Calculated properties

[harmonic transition-state theory on rev-vdW-DF2] the reaction NH3* → NH2* + H* on Ru(10-15) precovered with 1.8 (Cp) per nm², 1.69 nm² cell (remark: this method missed its lab check on clean surfaces' barriers; any barrier to entering the layer is left out): common logarithm of the reaction probability per surface collision from the gas phase at 300 °C, layer blocking not included = -0.3
[r²SCAN-D4/SMD//B3LYP-D4] aqueous reaction of the HF₂⁻ ion with B(OH)₂-OSi(OH)₃ (a model cluster for borosilicate glass) that breaks the B–O bond, 2 further explicit waters, etchant at 1 mol/L, associative path (remark: this method missed its lab check; the change with temperature is unreliable): log10 k (Eyring, per bond, k in s⁻¹, 80 °C, 1 M etchant) = 6.4
[optB88-vdW//rev-vdW-DF2] the reaction CH3CH* → CH3* + CH* on Sc/Si-terminated ScSi(010) (axes c < a < b) (remark: the same calculation in rev-vdW-DF2 missed its lab check): barrier height from the adsorbed reactant to the transition state = 0.91 eV
[LAK with a full core hole on r²SCAN geometries] a-InGaZnO (In:Ga:Zn = 1:3:6), O atom (neighbours Ga at 1.92 Å (which has 4 O), Ga at 2.00 Å (4 O), Zn at 2.06 Å (4 O), Zn at 2.26 Å (4 O); 2.39 Å from the defect) at an O vacancy (charge +2; the missing O was bonded to 1 Ga and 3 Zn; nearest metals Ga at 2.0 Å, Zn at 2.1 Å, Zn at 2.7 Å, Zn at 2.8 Å and Ga at 3.4 Å), 1 eV broadening, energy scale calibrated to ZnO's measured peak (remark: not checked against measurements; a learned potential made the glass): O K-edge XAS peak cross-section (1st of 2 peaks) = 1.33 Mb, O K-edge absorption cross section at the 2nd of 2 peaks = 0.37 Mb
[DD-PBE0 on HSE06 geometries] h-BN, complex formed by a B-on-N antisite and a N-on-B antisite, at the measured lattice, charge -1, spin 1/2, about C1 symmetry, nucleus: B with 3 N at 1.41 to 1.43 Å, 2.37 Å from the atom with the most spin (remark: this charge is never the stable one): isotropic ¹¹B hyperfine coupling constant = 2.75 MHz, dipolar hyperfine coupling T of ¹¹B (A∥ = a_iso + 2T) = 2.07 MHz, e²qQ/h for ¹¹B = 3.71 MHz, ∫(ρ↑ − ρ↓) dV over the atom's Voronoi cell = 0.034 electrons
[RPBE] Ti substituting for Sc at the coincidence interface of Al3Sc(111) with Ti(0001), one solute atom per 0.87 nm², matched at 1:4 surface cells, rotated by 0°, Ti strained by -1.6% and -1.6% (remark: the same calculation in r2SCAN missed its lab check; an idealized interface, with no sites tried inside the Ti; the conductor would break within itself first): Rice-Wang change in work of separation per solute atom, solute on the Al₃Sc fracture surface (negative if embrittling) = 0.12 eV
[HISS + one-dimensional multiphonon theory with HSE06 coupling] wurtzite AlN, complex formed by a Sc dopant on an Al site and the H interstitial, net spin 1 μB at charge 0 and 0 μB at charge -1 (remark: one charge is never the lowest (negative U); such values missed their lab check badly, and real capture can be far faster): direct nonradiative multiphonon electron capture cross section at T = 300 K, initial charge state 0 = 1.8e-23 cm²
[r²SCAN] Ti_Al substitutional defect at the coincidence-site interface of Al₃Sc(111) and Ta-terminated WC-structured TaN(0001), one solute atom per 0.87 nm², matched at 1:4 surface cells, rotated by 0°, TaN strained by -1.6% and -1.6% (remark: not checked against measurements; an idealized interface, with no sites tried inside the TaN; the host has moments that may be an artifact; the conductor would break within itself first): ΔE_seg (substitutional site in bulk Al₃Sc → TaN fracture surface, < 0 if bound) = 0.31 eV
[RPBE//rev-vdW-DF2] CCHCC(O)CH₂CH₂CC* dissociation into CH₂C(O)CCHC* and CH₂CC* on Ir(100): barrier height from the adsorbed reactant to the transition state = 1.32 eV
[r²SCAN] a-InGaZnO (In:Ga:Zn = 4:1:1), In atom (bonded to 6 O; 2.75 Å from the defect) at an O vacancy (charge +2; the missing O was bonded to 3 In; nearest metals In at 2.3 Å, In at 2.5 Å, In at 2.8 Å, In at 3.0 Å and In at 3.1 Å) (remark: such values missed their lab check, which had only other elements; a learned potential made the glass): indium-115 quadrupolar coupling C_Q = -443 MHz, electric field gradient asymmetry parameter = 0.76
[rev-vdW-DF2] bare WC(0001), ending in W, ordered monolayer of the amine C8H19N (R-NH2 → RNH2*, R = octyl), 3.9 molecules per nm², 2 per cell (remark: not checked against measurements): per-molecule reaction energy ΔEr (from the uncoated surface and gaseous reactant, ΔEr < 0 favorable) = -1.75 eV, SAM formation energy per area vs the unfunctionalized surface and gas-phase precursor (favorable when negative) = -6.8 eV/nm², surface work function prior to functionalisation = 5.13 eV
[r²SCAN+rVV10] InGaZnO₄ glass, reaction Zn-O + NH3 → Zn-NH2 + H-O of one molecule with one Zn-O bond, at one 2.01 Å bond picked as typical, with the attacked Zn bonded to 4 O, and the leaving O to 2 Zn and 2 In at angles of 107°, 118° and 127° to the bond, with the molecule beside it, before it reacts (remark: a learned potential made the glass; other bonds change too): Bader effective charge of the Zn being attacked = 1.27 e, net Bader charge on the departing O = -1.27 e, net Bader charge on the reacting molecule's N = -1.38 e, q_Bader(transferred H) = 0.56 e
[r²SCAN + T-matrix and Boltzmann transport] monoclinic HfO₂, As dopant on a Hf site, charge +1, no free-carrier scattering, averaged over directions (remark: this method missed its lab check on dopants that give free carriers; the defect's scattering is probably a little low; the host's anharmonic force constants fit less well than usual): phonon thermal conductivity at 300 K and a defect density of 1 × 10¹⁷ cm⁻³ = 13.0 W m-1 K-1, phonon heat conductivity for 1 × 10¹⁸ defects per cubic centimetre at 300 K = 13.0 W m-1 K-1, lattice thermal conductivity at 300 K for a defect concentration of 1 × 10¹⁹ cm⁻³ = 12.8 W m-1 K-1, phononic thermal conductivity at 300 K with 1 × 10²⁰ defects per cubic centimeter = 11.1 W m-1 K-1, kL (300 K, defect conc. 1e21 cm⁻³) = 6.45 W m-1 K-1
[PBEsol on HSE06 geometries] MgO in Fm-3m, B on Mg's site next to Ti on Mg's site, charge +1, spin 1, about C1 symmetry, nucleus: Ti with 6 O at 2.08 to 2.25 Å, part of the defect and with the most spin (remark: not checked against measurements): quadrupole coupling constant eQV_zz/h for titanium-47 = -18.7 MHz
[r²SCAN+rVV10//rev-vdW-DF2] the reaction Pt(CH3)2(cod)(g) + 10 H2O(g) → Pt(s) + 10 CO(g) + 19 H2(g), cod: 1,5-cyclooctadiene (remark: this method missed its lab check, putting depositions too far uphill): ΔE_rxn (electronic) = 19.67 eV, Gibbs free energy of reaction at 200 °C and 1 bar partial pressure of each gas = 4.35 eV, Gibbs free energy of reaction at 300 °C and 1 bar partial pressure of each gas = 1.99 eV, Gibbs free energy of reaction at 400 °C and 1 bar partial pressure of each gas = -0.41 eV
[HSE06] zinc-blende SiC, Zr interstitial, in the lowest form on its migration path (remark: a rival form or path lies close; not checked against measurements): lowest diagonal component of the elastic dipole tensor in its principal axes, for charge state +2 and a Fermi level at the valence band edge (positive if it swells the crystal) = 21.4 eV, elastic dipole P_mid (intermediate eigenvalue, positive for outward expansion of the crystal), charge +2, EF = VBM = 26.6 eV, P_max(q = +2, EF = E_VBM), largest eigenvalue of the elastic dipole tensor (positive = expansion) = 33.6 eV
[B2GP-PLYP-D3(BJ)//ωB97X-D3(BJ)] gas-phase dissociative electron attachment e⁻ + W(CO)4(NMe3) → W(CO)3(NMe3)⁻ + CO (remark: not checked against measurements): 0 K thermochemical limit for the reaction = 0.98 eV
[r²SCAN ΔSCF] baddeleyite (ZrO₂), complex formed by an Al dopant on a Zr site and an Y dopant on a Zr site, charge -2, atom: Al with 6 O at 1.87 to 2.11 Å, part of the defect (remark: such values missed their lab check, which had only other elements): Al 2p XPS chemical shift vs. Al on the Zr site (q = -1) = -0.33 eV, Al 2p BE shift due to initial-state effects, relative to the Al-on-Zr defect at q = -1 = -0.35 eV, core-hole screening contribution to the Al 2p binding-energy shift with respect to substitutional Al_Zr with charge -1 = 0.02 eV
[rev-vdW-DF2//r²SCAN+rVV10] Ge(111) with one H atom bonded to every first-layer Ge atom, reaction Ge-H* + AlMe3 → Ge-AlMe2* + CH4 (ligand exchange on a hydrogen-ended surface), 1.25 nm² cell (remark: not checked against measurements): energy of adsorption before reaction, with negative values for bound states = -0.44 eV, overall reaction energy, from separated reactants to separated products = -0.94 eV, energy of reaction from isolated reactants to adsorbed products, before any product desorbs = -1.08 eV, desorption energy of the volatile product = 0.15 eV
[r²SCAN+rVV10] Pd_1 on Zn(0001): minimum adatom–Zn distance in the ground-state adsorption geometry = 2.39 Å, perpendicular height over the clean surface's highest atom, in the most favorable site = 1.63 Å, Bader charge at the most stable site = -0.39 e, magnitude of the adatom's Hirshfeld magnetic moment (spin only) at the lowest-energy site = 0.00 μ_B
[HSE06-D3(BJ)//r²SCAN+rVV10 with a ωB97M-V cluster correction] α-cristobalite SiO₂(101) slab with 4.9 single Si–OH groups per square nanometer of surface, reaction Ge-O-H* + GaMe3 → Ge-O-GaMe2* + CH4 (next cycle's ligand exchange; following O-H* + GeCl4 → O-GeCl3* + HCl and then O-GeCl3* + H2O → O-GeCl2(OH)* + HCl and then O-GeCl2(OH)* + H2O → O-GeCl(OH)2* + HCl and then O-GeCl(OH)2* + H2O → O-Ge(OH)3* + HCl; the grafted Ge is bonded to one O of the surface), 1.63 nm² cell (remark: not checked against measurements): energy change on reactant adsorption (adsorbed minus separated) = -0.88 eV, energy of the separated products relative to the separated reactants = -1.36 eV, E(adsorbed products before desorption) − E(separated reactants) = -1.60 eV, energy of desorption of the volatile reaction product = 0.24 eV
[RPBE//r²SCAN+rVV10] bare W(110) surface, reaction C5H5* → C5H4* + H* (ligand's decomposition on a metal; following CpH → C5H5* + H), 1.13 nm² cell (remark: not checked against measurements): energy change of the reaction = -0.02 eV, reaction energy to the product at the most stable site found = -0.21 eV
[r²SCAN] α-Al2O3 in R-3c, Hf on Al's site next to Zn on Al's site, charge 0: mean QTAIM charge q(O) of 3 atoms 1.6 Å from the centre of the defect = -1.53 e, mean QTAIM charge q(O) of 3 atoms 2.7 Å from the centre of the defect = -1.58 e, mean QTAIM charge q(Al) of 3 atoms 2.8 Å from the centre of the defect = 2.52 e, mean QTAIM charge q(O) of 3 atoms 3.0 Å from the centre of the defect = -1.57 e, mean QTAIM charge q(Al) of 2 atoms 3.0 Å from the centre of the defect = 2.52 e, mean QTAIM charge q(O) of 2 atoms 4.6 Å from the centre of the defect = -1.68 e
[r²SCAN+rVV10] initially bare Au(100), after adsorbing 0.7 Cl per nm², reaction HCl(g) → Cl(surface) + 1/2 H2(g), 1.34 nm² cell (remark: this method missed its lab check): average reaction energy from zero to this coverage = -0.61 eV